- pseudomorphic cobalt on iron (110), 3 atomic layers: r2SCAN+rVV10 work function Φ 4.70 eV, shortest distance between the first layer and substrate Fe atoms 2.43 Å, Bader charge per atom in the first layer -0.07 e, unsigned Hirshfeld spin moment per atom in the outermost layer 1.91 Bohr magnetons, εd − EF (top layer) -1.84 eV
- Cu(110) + 16.7 S/nm² (adsorbed on the bare surface), lateral cell area of 0.72 nm²: rev-vdW-DF2//r2SCAN+rVV10 (remark: a rebuilt layer, which a real surface needn't reach; r2SCAN+rVV10 missed its lab check on level shifts) work function Φ 5.43 eV, work function change upon surface modification 0.71 eV
- bare Ru(0001) slab, full inhibitor layer of pivalic acid (bound by tBuCOOH → C5H9O2* + ½ H2), 1.57 nm² surface unit cell, packing density 3.8 molecules/nm²: r2SCAN+rVV10 work function Φ 3.74 eV
- an adlayer of C2H5 on Pt(111), 1.29 nm² cell: rev-vdW-DF2 (remark: a forced packing, past saturation) work function of the adsorbate-covered surface at 10.1 per nm² 4.07 eV, average Bader charge per adsorbate at a coverage of 10.1 nm⁻² -0.05 e
- CH2CHCH2 adlayer on the Mo(321) surface, simulation cell of 1.11 nm² in the surface plane: rev-vdW-DF2 (remark: a forced packing, past saturation) work function of the adsorbate-covered surface at 8.1 per nm² 3.96 eV, average Bader charge per adsorbate at a coverage of 8.1 nm⁻² -0.67 e
- Cu grown pseudomorphically on the clean TiC(100) surface, 1 monolayer: r2SCAN+rVV10 work function Φ 4.57 eV, shortest distance between the first layer and substrate C atoms 1.90 Å, Bader charge per atom in the first layer 0.00 e, unsigned Hirshfeld spin moment per atom in the outermost layer 0.29 Bohr magnetons, εd − EF (top layer) -2.51 eV
- cobalt aluminide (Pm-3m, No. 221), freestanding (100) thin film (t = 1.27 nm), 9-layer slab, Al-terminated on both sides: GGA-PBEsol (remark: this method missed its lab check on elements' work functions) work function 3.74 eV
- an adlayer of CH3O on Si-terminated IrSi(011) (axes b < a < c), 1.57 nm² cell: rev-vdW-DF2 work function of the adsorbate-covered surface at 0.6 per nm² 4.85 eV, average Bader charge per adsorbate at a coverage of 0.6 nm⁻² -0.79 e, work function of the adsorbate-covered surface at 2.5 per nm² 4.64 eV, average Bader charge per adsorbate at a coverage of 2.5 nm⁻² -0.79 e, work function of the adsorbate-covered surface at 3.8 per nm² 4.54 eV, average Bader charge per adsorbate at a coverage of 3.8 nm⁻² -0.79 e
- Br overlayer of adatoms on Si-terminated TaSi2(10-12), simulation cell of 1.53 nm² in the surface plane: rev-vdW-DF2 (remark: the surface itself rearranges) work function of the adsorbate-covered surface at 7.9 per nm² 5.26 eV, average Bader charge per adsorbate at a coverage of 7.9 nm⁻² -0.55 e, work function of the adsorbate-covered surface at 9.2 per nm² 5.21 eV, average Bader charge per adsorbate at a coverage of 9.2 nm⁻² -0.55 e
- tungsten disilicide (I4/mmm, No. 139), freestanding (110) thin film (t = 0.68 nm), 3-layer slab: r²SCAN (remark: this method missed its lab check on elements' work functions) work function 4.30 eV
- layer of I adatoms on the (110) surface of RhAl with mixed Al-Rh termination, simulation cell of 1.01 nm² in the surface plane: rev-vdW-DF2 work function of the adsorbate-covered surface at 1.0 per nm² 4.95 eV, average Bader charge per adsorbate at a coverage of 1.0 nm⁻² -0.30 e, work function of the adsorbate-covered surface at 2.0 per nm² 4.97 eV, average Bader charge per adsorbate at a coverage of 2.0 nm⁻² -0.33 e, work function of the adsorbate-covered surface at 3.0 per nm² 4.81 eV, average Bader charge per adsorbate at a coverage of 3.0 nm⁻² -0.32 e
- Ir(111) + 5.2 I/nm² (adsorbed on the bare surface), lateral cell area of 0.76 nm²: rev-vdW-DF2//r2SCAN+rVV10 (remark: r2SCAN+rVV10 missed its lab check on level shifts) work function Φ 4.12 eV, work function change upon surface modification -1.65 eV
- CH3/CoSi2(111) adlayer system with Si termination, simulation cell of 1.12 nm² in the surface plane: rev-vdW-DF2 (remark: the surface itself rearranges; the thin slab's top layer has slid) work function of the adsorbate-covered surface at 8.1 per nm² 4.17 eV, average Bader charge per adsorbate at a coverage of 8.1 nm⁻² -0.65 e, work function of the adsorbate-covered surface at 9.0 per nm² 4.16 eV, average Bader charge per adsorbate at a coverage of 9.0 nm⁻² -0.61 e, work function of the adsorbate-covered surface at 9.9 per nm² 4.17 eV, average Bader charge per adsorbate at a coverage of 9.9 nm⁻² -0.58 e
- NiAl (Pm-3m), free-standing 1.73 nm thick (111) film, 21 atomic layers, both faces Al-terminated: PBEsol on rescaled r2SCAN geometries (remark: this method missed its lab check on elements' work functions) work function 4.31 eV
- Al(100) + 0.8 F/nm² (adsorbed on the bare surface), lateral cell area of 1.27 nm²: rev-vdW-DF2//r2SCAN+rVV10 (remark: r2SCAN+rVV10 missed its lab check on level shifts) work function Φ 4.45 eV, work function change upon surface modification 0.01 eV
- ruthenium aluminide (Pm-3m, No. 221), freestanding (110) thin film (t = 1.48 nm), 7-layer slab: PBEsol on rescaled r2SCAN geometries (remark: this method missed its lab check on elements' work functions) work function 4.81 eV
- single Li atom on free-standing graphene with a C monovacancy whose 3 edge atoms are substituted by N, adsorption geometry, 71-atom sheet under periodic boundary conditions: r2SCAN+rVV10 work function on the side with the atom 3.96 eV
- adlayer of atomic H on Al/Cu-terminated θ-CuAl2(101), simulation cell of 1.41 nm² in the surface plane: rev-vdW-DF2 work function of the adsorbate-covered surface at 0.7 per nm² 4.59 eV, average Bader charge per adsorbate at a coverage of 0.7 nm⁻² -0.59 e, work function of the adsorbate-covered surface at 4.3 per nm² 4.51 eV, average Bader charge per adsorbate at a coverage of 4.3 nm⁻² -0.59 e, work function of the adsorbate-covered surface at 6.4 per nm² 4.44 eV, average Bader charge per adsorbate at a coverage of 6.4 nm⁻² -0.59 e
- CH3CH(CH2)CH3 overlayer on IrAl(110) with both Al and Ir exposed, simulation cell of 1.02 nm² in the surface plane: rev-vdW-DF2 (remark: at best metastable in rev-vdW-DF2; a forced packing, past saturation) work function of the adsorbate-covered surface at 7.8 per nm² 4.03 eV, average Bader charge per adsorbate at a coverage of 7.8 nm⁻² -0.23 e
- single-atom V on a suspended graphene sheet with a 4N-substituted divacancy rim, adsorption geometry, 70-atom sheet under periodic boundary conditions: r2SCAN+rVV10 work function on the side with the atom 4.10 eV
- adlayer of atomic Si on Ni/Si-terminated NiSi(010) (axes b < a < c), simulation cell of 1.16 nm² in the surface plane: rev-vdW-DF2 (remark: lies above a mixture of thinner and denser layers in rev-vdW-DF2) work function of the adsorbate-covered surface at 10.4 per nm² 4.62 eV, average Bader charge per adsorbate at a coverage of 10.4 nm⁻² 0.11 e
- single-atom Sb on a suspended graphene monolayer with a 21.8° misorientation tilt grain boundary built from pentagons and heptagons, adsorption geometry, 96-atom sheet under periodic boundary conditions: r2SCAN+rVV10 work function on the side with the atom 4.46 eV
- Mo2N (I41/amd), free-standing 0.55 nm diameter [110] nanowire, 12 atoms per repeat, as Mo8N4: r²SCAN (remark: this method missed its lab check on elements' work functions; partly reconstructed from the ideal cut; magnetic here, unlike the bulk, perhaps spuriously; counted from a Fermi level inside its gap) work function 3.90 eV
- pseudomorphic Os on V(110), 1 monolayer: r2SCAN+rVV10 (remark: the slab's magnetism may be an artefact) work function Φ 4.96 eV, shortest distance between the first layer and substrate V atoms 2.49 Å, Bader charge per atom in the first layer -0.51 e, unsigned Hirshfeld spin moment per atom in the outermost layer 0.00 Bohr magnetons, εd − EF (top layer) -1.93 eV
- CH3C adlayer on the W(110) surface, simulation cell of 1.14 nm² in the surface plane: rev-vdW-DF2 work function of the adsorbate-covered surface at 0.9 per nm² 4.79 eV, average Bader charge per adsorbate at a coverage of 0.9 nm⁻² -0.93 e, work function of the adsorbate-covered surface at 3.5 per nm² 4.29 eV, average Bader charge per adsorbate at a coverage of 3.5 nm⁻² -0.97 e, work function of the adsorbate-covered surface at 5.3 per nm² 4.11 eV, average Bader charge per adsorbate at a coverage of 5.3 nm⁻² -0.93 e
- RhSi (P213), free-standing 1.04 nm diameter [111] nanowire, 54 atoms per repeat, as Rh27Si27: RPBE on rescaled r2SCAN geometries (remark: this method missed its lab check on elements' work functions; partly reconstructed from the ideal cut) work function 4.64 eV
- molybdenum disilicide (I4/mmm, No. 139), freestanding (110) thin film (t = 0.68 nm), 3-atomic-layer slab, ordered O adsorption on the top side at a coverage of 5.6 × 10¹⁴ atoms/cm²: r²SCAN (remark: this method missed its lab check on elements' work functions) average work function of the top and bottom surfaces 4.40 eV
- Co (P63/mmc), free-standing 0.86 nm diameter [10-10] nanowire, 24 atoms per repeat: r2SCAN on rescaled PBEsol geometries (remark: this method missed its lab check on elements' work functions) work function 4.37 eV
- coherently strained Re film on clean Ta-terminated θ-TaN(0001), 3 atomic layers: r2SCAN+rVV10 (remark: the slab's magnetism may be an artefact) work function Φ 4.80 eV, shortest distance between the first layer and substrate Ta atoms 2.66 Å, Bader charge per atom in the first layer -0.42 e, unsigned Hirshfeld spin moment per atom in the outermost layer 0.00 Bohr magnetons, εd − EF (top layer) -0.44 eV
- cod/Rh(211), 1.07 nm² cell, cod: 1,5-cyclooctadiene: rev-vdW-DF2 work function of the adsorbate-covered surface at 0.9 per nm² 4.20 eV, average Bader charge per adsorbate at a coverage of 0.9 nm⁻² -0.06 e, work function of the adsorbate-covered surface at 1.9 per nm² 3.78 eV, average Bader charge per adsorbate at a coverage of 1.9 nm⁻² -0.19 e, work function of the adsorbate-covered surface at 2.8 per nm² 3.89 eV, average Bader charge per adsorbate at a coverage of 2.8 nm⁻² -0.16 e
- layer of adsorbed CH3 on Si/Ti-terminated C54-phase TiSi2(131) (lattice parameters a < b < c), simulation cell of 1.11 nm² in the surface plane: rev-vdW-DF2 (remark: the surface itself rearranges; at best metastable in rev-vdW-DF2; a forced packing, past saturation) work function of the adsorbate-covered surface at 12.7 per nm² 4.22 eV, average Bader charge per adsorbate at a coverage of 12.7 nm⁻² -0.62 e
- cobalt monosilicide (P213, No. 198), isolated [110] nanowire with a diameter of 0.81 nm, made, 30 atoms/cell, cell formula Co15Si15: r²SCAN (remark: this method missed its lab check on elements' work functions; magnetic here, unlike the bulk, perhaps spuriously) work function 4.56 eV